DFT results

hydroxylated α-cristobalite SiO₂(101) (single silanols, 4.9 OH/nm²), reaction O-H* + SiMeCl3 → O-SiMeCl2* + HCl (first ligand exchange), cell area 1.63 nm² by transition-state theory on HSE06-D3(BJ)//r²SCAN+rVV10 with a ωB97M-V cluster correction (remark: r2SCAN+rVV10 missed its lab check on barriers) -> decadic logarithm of the rate of passage over the barrier (s⁻¹ per empty site) starting from gas at 1 Torr and 100 °C -4.4, decadic logarithm of the rate of passage over the barrier (s⁻¹ per empty site) starting from gas at 1 Torr and 200 °C -3.4, decadic logarithm of the rate of passage over the barrier (s⁻¹ per empty site) starting from gas at 1 Torr and 300 °C -2.7, decadic logarithm of the rate of passage over the barrier (s⁻¹ per empty site) starting from gas at 1 Torr and 400 °C -2.3, log10 k for the surface reaction of the adsorbed reactant (k in s⁻¹, 100 °C) 0.0, log10 k for the surface reaction of the adsorbed reactant (k in s⁻¹, 200 °C) 2.4
bare silicon (001) wafer surface, 2×1 reconstructed, reaction H2O(g) → OH* + H* (dissociative adsorption) at the two atoms of one dimer (bare Si and bare Si), 2.36 nm² supercell by transition-state theory on r²SCAN+rVV10 (remark: this method missed its lab check on barriers) -> decadic logarithm of the rate per available site in 1/s, from the gas phase over the barrier, at 1 Torr and 1000 °C 4.8, log10 k (s⁻¹) for barrier crossing from the adsorbed state, 400 °C 10.9, log10 k (s⁻¹) for barrier crossing from the adsorbed state, 600 °C 11.3, log10 k (s⁻¹) for barrier crossing from the adsorbed state, 800 °C 11.6, log10 k (s⁻¹) for barrier crossing from the adsorbed state, 1000 °C 11.7